Calculated properties

Formula, Space group, Case, Functional, Result
O6Sc2W, P42/mnm, "substitutional N on the O site, Wyckoff position 8j (0.31, 0.31, 0.35)", DFT-HSE06, transition level above valence band (0/-1) 1.21 eV; transition level below conduction band (0/-1) 2.72 eV
AuNb5Ti6, Immm, 197Au Mössbauer effect, DFT-r2SCAN, quadrupole splitting (Au) -0.12 mm/s; field gradient Vzz (Au) -1.07 ×10²¹ V/m²; field gradient's asymmetry (Au) 0.69
Al2FeZn, P4/mmm, -, DFT-r2SCAN, fastest magnon speed 190 km/s
AlB2Cr2 MAB phase, -, -, DFT-r2SCAN, states at the Fermi level per eV per atom of its element (Cr 3d) 0.29; states at the Fermi level per eV per atom of its element (Al 3p) 0.016; states at the Fermi level per eV per atom of its element (B 2p) 0.021
Ag3Cl7Ir, Cm, 193Ir Mössbauer effect, r2SCAN+rVV10, quadrupole splitting (Ir) -2.31 mm/s; field gradient Vzz (Ir) -13.7 ×10²¹ V/m²; field gradient's asymmetry (Ir) 0.75
GePtSr, P213, -, DFT-r2SCAN, field gradient Vzz (Pt) 29.9 ×10²¹ V/m²; field gradient's asymmetry (Pt) 0.00
alpha-quartz GeO2, -, Al–P defect pair (Al_{Ge}–P_{Ge}), PBE0, transition level above valence band (+1/0) 1.24 eV
La4Ir2Sb, Cmcm, -, DFT-r2SCAN, energy above hull 22 meV/atom; cohesive energy 5.61 eV/atom; states at Fermi level 0.78 per eV per atom; unenhanced Sommerfeld coefficient 12.95 mJ/(mol K²); density 8.24 g/cm³; formation energy with spin-orbit coupling -0.935 eV/atom
CrV5, Cmmm, -, r2SCAN with spin–orbit coupling, magnetic anisotropy constant 0.050 MJ/m³; magnetic anisotropy energy 0.012 meV per magnetic atom; magnetic anisotropy field 0.62 T; magnetic hardness parameter 1.23; bound on the energy product 8 kJ/m³
Cu3Mo2O9, P-1, at 300 K, DFT-r2SCAN, median lifetime (heat carriers along the best direction) 1.7 ps
Al2BaIr, R3m, -, DFT-r2SCAN, field gradient Vzz (Ir) 28.7 ×10²¹ V/m²; field gradient's asymmetry (Ir) 0.00
Li2SeO4·H2O, P21, -, DFT-r2SCAN, "rms displacement at 298 K (Se, b) 0.099 Å; rms displacement at 298 K (Se, c) 0.096 Å; rms displacement at 298 K (O, a) 0.144 Å; rms displacement at 298 K (O, b) 0.140 Å; rms displacement at 298 K (O, c) 0.136 Å"